Simulation summary

HfPd14Ag (P4/mmm), neutral Pd vacancy (site 5 of 5), 32-atom cell, from the pure elements | r2SCAN+SOC (remark: doubtful: it includes the strain energy of another functional's geometry) | defect formation energy: 1.39 eV
L12 YPd3, (111) facet, thickness t = 4.7 Å | r2SCAN | surface energy: 1.44 J/m²
Li8Mn4Br15Cl (Imm2, no. 44) | TPSS | largest spin moment on one atom: 4.477 μB
CaY2Cu (P4/mmm) | PET-OMAD-S (machine-learned potential) (remark: without LO-TO splitting) | top optical phonon: 149 cm⁻¹
CaYSn2 (P4/mmm) | r2SCAN-L | density of states within about 0.4 eV of the Fermi level: 0.593 states/eV per atom
MgLaAg2 (P63/mmc, no. 194), cadmium on the silver site, 1/16 substitution | WC | density of states within about 0.4 eV of the Fermi level: 0.716 states/eV per atom
BeZnS2 (Pna21) | PBEsol | hole mass (harmonic mean over directions): 0.555 m_e | shear modulus (Hill average): 47.19 GPa | Young's modulus (Hill average): 120.0 GPa | Poisson's ratio (Hill average): 0.271 | longitudinal speed of sound in a polycrystal: 6.565 km/s
Mg5YAg6 (P2/m) | PET-OMAD-S (machine-learned potential) | shear modulus (Hill average): 23.02 GPa | Young's modulus (Hill average): 61.88 GPa | Poisson's ratio (Hill average): 0.344